Simulation summary

Compound	Space group	Functional	Result
TaTiN2	P-6	PET-OMAD-S (machine-learned potential)	Hill-averaged shear modulus GH 151.5 GPa; Young's modulus E in the Hill approximation 383.1 GPa; C11 439.7 GPa; C12 203.9 GPa; C13 139.7 GPa; C33 594.1 GPa
Pr2TiAlO6	R-3	SevenNet-0 (machine-learned potential)	ΔHf -3.20 eV/atom